{"formula": "tetragonal Ti4MnRh5", "sg": "#123", "xc": "DFT-r2SCAN", "average imaginary part of the interband relative permittivity (800–2500 nm)": 30}
{"formula": "orthorhombic Ti5Ta5Ge6", "sg": "#38", "xc": "DFT-r2SCAN", "average imaginary part of the interband relative permittivity (800–2500 nm)": 34}
{"formula": "orthorhombic LaRhGa4", "sg": "#51", "xc": "DFT-r2SCAN", "average imaginary part of the interband relative permittivity (800–2500 nm)": 31}
{"formula": "tetragonal Sm2MgGe2", "sg": "#127", "xc": "DFT-r2SCAN", "average imaginary part of the interband relative permittivity (800–2500 nm)": 16}
{"formula": "tetragonal Ni5Pt3", "sg": "#123", "xc": "DFT-r2SCAN", "average imaginary part of the interband relative permittivity (800–2500 nm)": 42}
{"formula": "orthorhombic NbMoB2", "sg": "#26", "xc": "DFT-r2SCAN", "average imaginary part of the interband relative permittivity (800–2500 nm)": 41}
{"formula": "tetragonal V4FeRu", "sg": "#123", "xc": "DFT-r2SCAN", "average imaginary part of the interband relative permittivity (800–2500 nm)": 50}
{"formula": "rhombohedral Ti3Pt4", "sg": "#148", "xc": "DFT-r2SCAN", "average imaginary part of the interband relative permittivity (800–2500 nm)": 45}
{"formula": "monoclinic MnCrS4", "sg": "#10", "xc": "r²SCAN+rVV10", "average imaginary part of the interband relative permittivity (800–2500 nm)": 14}
{"formula": "rhombohedral In2Ga17", "sg": "#166", "xc": "DFT-r2SCAN", "average imaginary part of the interband relative permittivity (800–2500 nm)": 127}
{"formula": "orthorhombic Cu2AuSi", "sg": "#62", "xc": "DFT-r2SCAN", "average imaginary part of the interband relative permittivity (800–2500 nm)": 33}
{"formula": "trigonal Co2RhIr2", "sg": "#164", "xc": "DFT-r2SCAN", "average imaginary part of the interband relative permittivity (800–2500 nm)": 84}
{"formula": "Nd3Pt4", "sg": "R-3", "xc": "DFT-r2SCAN", "average imaginary part of the interband relative permittivity (800–2500 nm)": 35}
{"formula": "orthorhombic Pd3PtIn2", "sg": "#65", "xc": "DFT-r2SCAN", "average imaginary part of the interband relative permittivity (800–2500 nm)": 37}
{"formula": "rhombohedral RhPt3Al4", "sg": "#146", "xc": "DFT-r2SCAN", "average imaginary part of the interband relative permittivity (800–2500 nm)": 21}
{"formula": "monoclinic Sc5HfP6", "sg": "#12", "xc": "DFT-r2SCAN", "average imaginary part of the interband relative permittivity (800–2500 nm)": 6.3}
{"formula": "orthorhombic NiPtP", "sg": "#31", "xc": "DFT-r2SCAN", "average imaginary part of the interband relative permittivity (800–2500 nm)": 46}
{"formula": "hexagonal TlCuTe", "sg": "#187", "xc": "r²SCAN+rVV10", "average imaginary part of the interband relative permittivity (800–2500 nm)": 0.36}
{"formula": "tetragonal Sr2Ag4Sb3As", "sg": "#115", "xc": "r²SCAN+rVV10", "average imaginary part of the interband relative permittivity (800–2500 nm)": 16}
{"formula": "rhombohedral La4Ru2Zn", "sg": "#166", "xc": "DFT-r2SCAN", "average imaginary part of the interband relative permittivity (800–2500 nm)": 36}
{"formula": "hexagonal Ta6Ga5", "sg": "#194", "xc": "DFT-r2SCAN", "average imaginary part of the interband relative permittivity (800–2500 nm)": 34}
{"formula": "Rh3PdSi2", "sg": "Pmc21", "xc": "DFT-r2SCAN", "average imaginary part of the interband relative permittivity (800–2500 nm)": 46}
{"formula": "orthorhombic Pd6PtIn2", "sg": "#69", "xc": "DFT-r2SCAN", "average imaginary part of the interband relative permittivity (800–2500 nm)": 33}
{"formula": "tetragonal SrPt4In6", "sg": "#121", "xc": "DFT-r2SCAN", "average imaginary part of the interband relative permittivity (800–2500 nm)": 12}
{"formula": "orthorhombic ThCoC2", "sg": "#38", "xc": "DFT-r2SCAN", "average imaginary part of the interband relative permittivity (800–2500 nm)": 13}
{"formula": "hexagonal YRh6Ge3Si", "sg": "#187", "xc": "DFT-r2SCAN", "average imaginary part of the interband relative permittivity (800–2500 nm)": 34}
{"formula": "Y3Ni2In4", "sg": "P-6", "xc": "DFT-r2SCAN", "average imaginary part of the interband relative permittivity (800–2500 nm)": 28}
{"formula": "orthorhombic MgRuGa", "sg": "#38", "xc": "DFT-r2SCAN", "average imaginary part of the interband relative permittivity (800–2500 nm)": 19}
{"formula": "YNi2Pt3", "sg": "P6/mmm", "xc": "DFT-r2SCAN", "average imaginary part of the interband relative permittivity (800–2500 nm)": 53}
{"formula": "LaRuGa2", "sg": "Pnma", "xc": "DFT-r2SCAN", "average imaginary part of the interband relative permittivity (800–2500 nm)": 27}
{"formula": "Sc5GeTe4", "sg": "I4/m", "xc": "DFT-r2SCAN", "average imaginary part of the interband relative permittivity (800–2500 nm)": 7.3}
{"formula": "orthorhombic MnCoB2", "sg": "#38", "xc": "DFT-r2SCAN", "average imaginary part of the interband relative permittivity (800–2500 nm)": 26}